Computed values

r2SCAN+rVV10 predicts that the ligand transfer F* + Al(CH3)3 → CH3* + AlF(CH3)2, which hands CH3 to a top Si atom (originally bonded to 3 O and 1 F) on α-cristobalite SiO2(101) with 4.9 F per nm² (1.63 nm² cell) has a r(C–Si) for the newly formed bond, product of 1.83 Å.